Simulation summary

crystal; symmetry; functional; calculated band gap E_g [eV]
CdSnBr6; R-3; HSE06; 1.96